Calculated properties

Within SevenNet-l3i5 (machine-learned potential), Ni3Au2CuSn6 (P-31m) is found to have an incompressibility of 90 GPa. Rb2LiTiCl6 (P-3m1) was studied in MACE-MPA-0 (machine-learned potential), where its incompressibility equals 17 GPa. Al3BNP3 (Cm) was studied in DFT-PBEsol, where its incompressibility equals 106 GPa. Ba3Ca3As2P4 (P-62m) was studied in DFT-PBEsol, where its incompressibility equals 46 GPa. Within DFT-r2SCAN, Ir2Pd2CoNi3Si4 (Fmm2) is found to have an incompressibility of 233 GPa. Mg2Cd2AsSe2I (P1) was studied in PET-OMat-S (machine-learned potential), where its incompressibility equals 35 GPa. CsKO8BrCl (R3m) was studied in SevenNet-l3i5 (machine-learned potential), where its incompressibility equals 12 GPa. K3Na3AsP2H3 (R3) was studied in DFT-PBEsol, where its incompressibility equals 18 GPa. Within MACE-MPA-0 (machine-learned potential), MgCo5Ga4 (P4/mmm) is found to have an incompressibility of 153 GPa. CdHg2S3 (Imm2) was studied in DFT-PBEsol, where its incompressibility equals 61 GPa. Within PET-MAD-S 1.6 (machine-learned potential), IrSnSe (P21/c) is found to have an incompressibility of 115 GPa. Within MACE-MPA-0 (machine-learned potential), K2TeBr4I2 (C2/m) is found to have an incompressibility of 7 GPa. Within DFT-r2SCAN, Sc2IrNi3 (R-3m) is found to have an incompressibility of 177 GPa. Ca2LaIr (Pnma) was studied in DFT-PBEsol, where its incompressibility equals 36 GPa. Ca3PbGe2O8 (C2) was studied in DFT-PBEsol, where its incompressibility equals 92 GPa. HfTa4Ti3Si4 (Amm2) was studied in MACE-MPA-0 (machine-learned potential), where its incompressibility equals 180 GPa. Within PET-OMAD-S (machine-learned potential), HfZr4N (P-1) is found to have an incompressibility of 112 GPa. Pd6Au3In2Sb (Immm) was studied in PET-MAD-S 1.6 (machine-learned potential), where its incompressibility equals 127 GPa. Ti8C4NO3 (R-3m) was studied in DFT-HSE06, where its incompressibility equals 259 GPa. BaSrZrS2Te2 (Cmcm) was studied in PET-OMat-S+D3(BJ) (machine-learned potential), where its incompressibility equals 49 GPa. TiNb7Al4C4 (P3m1) was studied in PET-OMat-S (machine-learned potential), where its incompressibility equals 157 GPa. Mg4ZrTi3O12 (P-1) was studied in rigid-ion Morse (force field), where its incompressibility equals 183 GPa. Ti2In3 (P4/m) was studied in DFT-PBEsol, where its incompressibility equals 99 GPa. ScIrCoIn (F-43m) was studied in PET-OMat-S (machine-learned potential), where its incompressibility equals 153 GPa.